{"compound": "AuBiRb2", "space_group": "#63", "system": "temperature: 600, doping: 19", "method": "r2SCAN's bands with HSE06's correction to the gap (without spin-orbit coupling)", "calculated Eg of the input bands (negative values indicate overlap) [eV]": 1.49}
{"compound": "KNa2Cu3P2", "space_group": "R-3m", "system": "temperature: 300, doping: 20", "method": "r2SCAN's bands with HSE06's correction to the gap (without spin-orbit coupling)", "calculated Eg of the input bands (negative values indicate overlap) [eV]": 1.28}
{"compound": "CuNa2Sb", "space_group": "#63", "system": "temperature: 600, doping: 19", "method": "r2SCAN's bands with HSE06's correction to the gap (without spin-orbit coupling)", "calculated Eg of the input bands (negative values indicate overlap) [eV]": 0.98}
{"compound": "Li3S4Sb", "space_group": "#121", "system": "temperature: 300, doping: 19", "method": "r2SCAN's bands with HSE06's correction to the gap (without spin-orbit coupling)", "calculated Eg of the input bands (negative values indicate overlap) [eV]": 3.39}
{"compound": "CdK2Sn", "space_group": "#63", "system": "temperature: 300, doping: 20", "method": "r2SCAN's bands with HSE06's correction to the gap (without spin-orbit coupling)", "calculated Eg of the input bands (negative values indicate overlap) [eV]": 0.27}
{"compound": "AlBeCoTi", "space_group": "#216", "system": "temperature: 300, doping: 20", "method": "r2SCAN meta-GGA", "calculated Eg of the input bands (negative values indicate overlap) [eV]": 0.45}
{"compound": "KLiS", "space_group": "#129", "system": "temperature: 300, doping: 19", "method": "r2SCAN's bands with HSE06's correction to the gap (without spin-orbit coupling)", "calculated Eg of the input bands (negative values indicate overlap) [eV]": 4.15}
{"compound": "Cu3KNa2Sb2", "space_group": "#166", "system": "temperature: 300, doping: 20", "method": "r2SCAN's bands with HSE06's correction to the gap (without spin-orbit coupling)", "calculated Eg of the input bands (negative values indicate overlap) [eV]": 1.17}
{"compound": "Au2BrCl", "space_group": "P42cm", "system": "temperature: 300, doping: 19", "method": "r2SCAN's bands with HSE06's correction to the gap (without spin-orbit coupling)", "calculated Eg of the input bands (negative values indicate overlap) [eV]": 2.69}